{"formula": "TaNb2WO8", "sg": "Cmm2", "xc": "PBEsol", "energy of formation [eV/atom]": -2.45}
{"formula": "Al2Cu", "sg": "P-3m1, #164", "xc": "PET-OMat-S (machine-learned potential)", "energy of formation [eV/atom]": -0.10, "experiment": "Al2Cu (θ, I4/mcm): formation enthalpy = -40.2 kJ/mol"}